Computed values

HSE06 gives IrAl2 (P-62m) a theoretical band-gap energy of 0.00 eV.
HSE06 predicts that RbIn4I5 (I4/m) (biaxially strained by +2.25% in the (001) plane) has a theoretical band-gap energy of 2.54 eV.
mBJ predicts that CaMg2Bi2 (P-3m1) has a theoretical band-gap energy of 1.19 eV.
LDA predicts that CdZn2S3 (P3m1) (biaxially strained by +1.6% in the (11-20) plane) has a theoretical band-gap energy of 1.11 eV.
r²SCAN gives strontium carbonate (R3m) (uniaxially strained by -1.5% along [0001]) a theoretical band-gap energy of 5.12 eV.
HSE03+SOC gives TiSe2Br2 (C2/m) (at the lattice parameters of ZrSe2Br2) a theoretical band-gap energy of 1.51 eV.
DD-r²SCANH gives yttria (Pbcn) (external pressure of 20 GPa) a theoretical band-gap energy of 7.24 eV. Experiment gives Y2O3 (Ia-3) at ambient pressure a band gap of 5.6 eV (approximate value).
HSE06+D3(BJ) gives 2H-SnS2 (P-3m1) (+0.8% uniaxial strain along [11-20]) a theoretical band-gap energy of 2.14 eV. In the lab, unstrained SnS2 (hexagonal, P-3m1) shows a band gap of 2.3 eV.